[HSE06] Ti₃Si₅C₈ in R3m: E_form = -0.22 eV/atom
[SevenNet-0 (machine-learned potential)] Hf₂VCN₂ in P3m1, substitutional Ti on the Hf site (Ti_Hf) (next to 6 N), sublattice concentration 1/8: substitution energy E_sub = -0.12 eV
[GAM] KNaEuNbO₅(100) slab in P4/nmm, thickness t = 11.3 Å: maximum local spin moment = 6.281 μ_B
[PBEsol] Au₂Ag in I4/mmm, substitutional Pt on the Ag site (Pt_Ag), sublattice concentration 1/9 (remark: doubtful): DOS within ~0.4 eV of E_F = 0.244 states/eV per atom
[r2SCAN] YRhSb(110) slab in F4̄3m, thickness t = 4.6 Å: γ_surf = 1.08 J/m²
[MACE-MPA-0+D3(BJ) (machine-learned potential)] Mg₂Zn₃Se₂Te₃(112̄0) slab in R3m, thickness t = 8.5 Å: γ_surf = 0.43 J/m²
[RS-DDH] wurtzstannite Cu₂ZnGeS₄, substitutional I on the S site (I_S) (site 1 of 3), sublattice concentration 1/16: calculated widest band gap in the vicinity of the Fermi level = 0.591 eV, calculated HOMO-LUMO gap = 0.514 eV, total magnetic moment per cell = 1 μ_B, maximum local spin moment = 0.178 μ_B; vs expt.: undoped Cu2ZnGeS4 (orthorhombic, Pmn21): band gap 2.04 eV
[PBEsol] BaCuCrAs₂(100) slab in I4̄m2, thickness t = 6.1 Å (remark: doubtful: the cells may differ in a second way, such as a distortion that only some of them made, so their differences needn't come from the stated change): total magnetic moment per atom = 0.55 μB per atom
[LDA] PtPdS₄ in P2₁/c, substitutional I on the S site (I_S) (next to 2 Pd and 1 S), with 12.5% iodine: calculated HOMO-LUMO gap = 0.000 eV
[HSE06] Na₂HgF₄(001) slab in C2/m, thickness t = 15.3 Å: CBM depth below vacuum = 3.44 eV
[r2SCAN] Pt₃Sn₂(110) slab in Pnma, thickness t = 8.9 Å: γ_surf = 1.14 J/m²
[r²SCAN+rVV10] NiAgS₄ in P2/c, neutral vacancy on the S sublattice (V_S) (site 2 of 2), 24-atom simulation cell, with respect to the elemental phases: defect formation energy = 1.07 eV